RbLaSiS4 [Pnma], (100) surface by DFT (r2SCAN) => specific surface energy 0.16 J m-2
Cu2CdGeTe2Se2 [C2, #5] by DFT (r2SCAN) => net magnetization 0.00 μB/atom
tetragonal Mo2B by DFT (r2SCAN) => net magnetization 0.00 μB/atom
(01-12) Cu8Al7ZrO16 surface [R-3m, #166] by DFT (r2SCAN) => specific surface energy 0.71 J m-2
Er3AlN [Pm-3m] by DFT (r2SCAN) => incompressibility 102 GPa
LiCdVO4 [Cmcm] by DFT (r2SCAN) => density ρ 4.53 g/cm3, signed distance to the hull of all other phases (positive above) -10 meV/atom, cohesive energy of the solid 4.91 eV per atom
Y2ReC2 [Pnma, #62] by DFT (r2SCAN) => elongation of the Wulff polyhedron 1.07, flatness of the crystal's equilibrium form 1.102, Wulff area fraction of the main facet family 37 %, Wulff-averaged surface energy 1.75 J m-2, 5 nm particle formation energy -0.313 eV per atom, Wulff shape sphericity Ψ 0.92
BaBeSiO4 [Cm] by hybrid DFT (HSE06) => calculated direct band gap 6.38 eV